Simulation summary

CuSiSe₂Br [No. 31] was studied in HSE06, where its calculated band gap equals 0.95 eV. Within r2SCAN+rVV10, antimony sulfide [No. 11] is found to have a lowest optical vibration at Γ of 47 cm⁻¹, a highest vibration at Γ, with the longitudinal shift of 349 cm⁻¹ and a mean frequency of the polar vibrations of 55 cm⁻¹.